{"compound": "α-quartz SiO₂(0001) with a silanol number of 9.7 OH/nm² (all geminal)", "system": "etch step (*O)SiF3 + PF5(g) → *OPF4 + SiF4(g) (PF5 breaking the last Si-O back bond; once the site has reacted with 1 HF), 1.44 nm² supercell", "method": "RPBE//r2SCAN+rVV10", "remark": "not checked against measurements", "pre-reaction adsorption energy (negative = favorable) [eV]": 0.59, "ΔE_rxn (separated reactants → separated products, best site found) [eV]": 0.20}